First-principles data

With rev-vdW-DF2, we obtain for the Si-terminated C49-TiSi2(021) surface with one Si atom of its top plane replaced by Ni (axes a < c < b, Ni relaxes off the site) (remark: the real surface would probably be partly covered by its own adatoms) a Δz of Ni from the topmost clean-surface atoms (positive outward) of -0.05 Å, a Ni offset from the lattice site of 0.91 Å, a distance from the nickel atom to its nearest silicon neighbor of 2.33 Å, a distance from the nickel atom to its nearest titanium neighbor of 2.41 Å, an atoms-in-molecules (AIM) charge of nickel of -0.47 e and a largest atomic displacement in the host lattice of 0.22 Å.